According to r2SCAN+U, triclinic Sr3V2O6 [P-1] has a number of electrons in occupied 3d states per V atom of 3.2, a normalized first moment of the occupied V 3d projected density of states about the VBM of -2.74 eV, a number of electrons in occupied 2p states per O atom of 5.2 and a normalized first moment of the occupied O 2p projected density of states about the VBM of -4.03 eV.
At the DFT-r2SCAN level, CaCu2GeSe4 [I-42m] shows a number of electrons in occupied 3d states per Cu atom of 9.8, a normalized first moment of the occupied Cu 3d projected density of states about the VBM of -1.73 eV, a number of electrons in occupied 4s states per Ge atom of 1.3, a normalized first moment of the occupied Ge 4s projected density of states about the VBM of -10.09 eV, a number of electrons in occupied 4p states per Ge atom of 2.2 and a number of electrons in occupied 4p states per Se atom of 4.8.
According to DFT-r2SCAN, trigonal Ca3Ni2Rh2As4 [P-3m1] has a number of electrons in occupied 3d states per Ni atom of 9.0, an occupied Ni 3d band center relative to the Fermi level of -1.51 eV, a number of electrons in occupied 4d states per Rh atom of 8.4, an occupied Rh 4d band center relative to the Fermi level of -2.87 eV, a number of electrons in occupied 4s states per As atom of 1.7 and an occupied As 4s band center relative to the Fermi level of -11.50 eV.
According to r2SCAN+rVV10, triclinic C16H28N10NiO10 [P-1] has a number of electrons in occupied 3d states per Ni atom of 8.2, a normalized first moment of the occupied Ni 3d projected density of states about the VBM of -1.09 eV, a number of electrons in occupied 2p states per C atom of 2.6, a normalized first moment of the occupied C 2p projected density of states about the VBM of -5.82 eV, a number of electrons in occupied 2p states per O atom of 4.9 and a normalized first moment of the occupied O 2p projected density of states about the VBM of -4.31 eV.
At the DFT-r2SCAN level, VCu3Au12 [P4/mmm] shows a number of electrons in occupied 3d states per V atom of 3.8, an occupied V 3d band center relative to the Fermi level of -1.38 eV, a number of electrons in occupied 3d states per Cu atom of 9.8, an occupied Cu 3d band center relative to the Fermi level of -2.28 eV, a number of electrons in occupied 5d states per Au atom of 9.7 and an occupied Au 5d band center relative to the Fermi level of -4.64 eV.
According to r2SCAN+rVV10, C6H18FeHgN4Sb2Se5 [P-1] has a number of electrons in occupied 2p states per N atom of 3.7, a normalized first moment of the occupied N 2p projected density of states about the VBM of -6.86 eV, a number of electrons in occupied 1s states per H atom of 0.6, a normalized first moment of the occupied H 1s projected density of states about the VBM of -7.05 eV, a number of electrons in occupied 5d states per Hg atom of 10 and a normalized first moment of the occupied Hg 5d projected density of states about the VBM of -7.07 eV.
According to DFT-r2SCAN, hexagonal Zr3Ti3CoAs2 [P-62m] has a number of electrons in occupied 4d states per Zr atom of 3.2, an occupied Zr 4d band center relative to the Fermi level of -1.99 eV, a number of electrons in occupied 3d states per Ti atom of 2.9, an occupied Ti 3d band center relative to the Fermi level of -1.40 eV, a number of electrons in occupied 3d states per Co atom of 7.8 and an occupied Co 3d band center relative to the Fermi level of -2.11 eV.
At the r2SCAN+U level, cubic Ba2PuTiO6 [Fm-3m] shows a number of electrons in occupied 3d states per Ti atom of 1.9, a normalized first moment of the occupied Ti 3d projected density of states about the VBM of -3.74 eV, a number of electrons in occupied 2p states per O atom of 5.0 and a normalized first moment of the occupied O 2p projected density of states about the VBM of -2.76 eV.
According to DFT-r2SCAN, orthorhombic V2Al5Ge5 [Cmcm] has a number of electrons in occupied 4p states per Ge atom of 3.0 and an occupied Ge 4p band center relative to the Fermi level of -3.71 eV.
According to DFT-r2SCAN, orthorhombic Sc3Pt4Al4 [Immm] has a number of electrons in occupied 3d states per Sc atom of 1.7, an occupied Sc 3d band center relative to the Fermi level of -2.32 eV, a number of electrons in occupied 5d states per Pt atom of 9.1, an occupied Pt 5d band center relative to the Fermi level of -3.96 eV, a number of electrons in occupied 3p states per Al atom of 2.3 and an occupied Al 3p band center relative to the Fermi level of -3.60 eV.
According to DFT-r2SCAN, orthorhombic AgAlSnS4 [Imma] has a number of electrons in occupied 4d states per Ag atom of 9.8, a normalized first moment of the occupied Ag 4d projected density of states about the VBM of -2.91 eV, a number of electrons in occupied 3p states per Al atom of 1.7, a number of electrons in occupied 5s states per Sn atom of 1.2, a normalized first moment of the occupied Sn 5s projected density of states about the VBM of -7.95 eV and a number of electrons in occupied 5p states per Sn atom of 1.9.
According to DFT-r2SCAN, orthorhombic La2CoIr [Amm2] has a number of electrons in occupied 5d states per La atom of 2.3, an occupied La 5d band center relative to the Fermi level of -2.09 eV, a number of electrons in occupied 4f states per La atom of 0.2, an occupied La 4f band center relative to the Fermi level of -1.66 eV, a number of electrons in occupied 3d states per Co atom of 7.7 and an occupied Co 3d band center relative to the Fermi level of -2.01 eV.